Simulation summary

Calculations on Mg occupying an interfacial Si site in the coincidence-matched Si-terminated CoSi2(111)/N-terminated WC-type TaN(0001) heterostructure (areal solute density 1/0.86 nm⁻², commensurate 7:12 surface cells, θ = 10.9°, ε(TaN) = -2.2%, -2.2%) with RPBE (remark: the same calculation in r2SCAN missed its lab check; an idealized interface, with no sites tried inside the TaN; a lower structure may exist; the clean interface may be only metastable; the conductor would break within itself first; the fracture surfaces are metastable) yield a Δ(2γ_int) per solute atom in the Rice-Wang model, solute on the TaN fracture surface (negative = embrittling) of -0.87 eV.